First-principles data

low-density a-InGaZnO₄ model with ρ = 4.75 g·cm⁻³, In atom (neighbours O at 2.06, 2.07, 2.08 and 2.10 Å; nearest metal Zn at 3.01 Å; 3.78 Å from the defect) at an O vacancy holding one H (charge 0; as H on metal; the missing O was bonded to 1 Ga and 3 Zn; nearest metals Ga at 1.6 Å, Zn at 1.8 Å, Zn at 2.2 Å, Zn at 3.7 Å and Zn at 3.8 Å) | LAK on r2SCAN geometries (remark: not checked against measurements; a learned potential made the glass; the isotropic part lacks core polarization; this form is never the stable one in HSE06) | isotropic hyperfine interaction with the indium-115 nucleus: 175 MHz | principal value of A(¹¹⁵In) with the smallest magnitude: 171 MHz | intermediate-magnitude principal value of the ¹¹⁵In hyperfine tensor: 171 MHz | principal value of A(¹¹⁵In) with the largest magnitude: 183 MHz